DFT results

| crystal | symmetry | case | experiment | functional | result |
|---|---|---|---|---|---|
| Ca2LaS3 (calcium lanthanum sulfide) | P-3m1 | - | - | r2SCAN+SOC | energy of formation -2.43 eV/atom |
| 2H-tin disulfide | P-3m1 | strained +2.25% in shear between [1-100] and [0001] | unstrained SnS2 (hexagonal, P-3m1): band gap 2.3 eV | RS-DDH | calculated band gap 2.30 eV |
| Li4H2O2BrCl | Pm | - | - | SevenNet-l3i5 (machine-learned potential) | lowest optical phonon at the zone centre (negative if imaginary) 42.47 cm⁻¹ |
| Ta-Ir-Au-Ni compound TaIrAuNi | I-4m2 | - | - | r2SCAN | density 17.78 g/cm³; mean distance to the nearest neighbour 2.735 Å; lattice constant a 3.867 Å; lattice constant c 7.853 Å; mean distance from the Au site to its 12 nearest neighbours 2.749 Å |
| Ba2ZnTeO6 | Fm-3m | - | - | PET-OMAD-S (machine-learned potential) | longitudinal speed of sound in a polycrystal 5.543 km/s; transverse speed of sound in a polycrystal 3.034 km/s; elastic Debye temperature 421.0 K |
| Ca4P2ClBr | P2/m | - | - | PET-OMAD-S+D3(BJ) (machine-learned potential) | bulk modulus 41 GPa |
| Cd2Zn3S2Se3 | Imm2 | ε_[010] = -2.25%, uniaxial | - | PBEsol | calculated band gap 0.95 eV |
| Cu-Sn compound CuSn | P6/mmm | - | - | r2SCAN | density of states within about 0.2 eV of the Fermi level 0.388 states/eV per atom |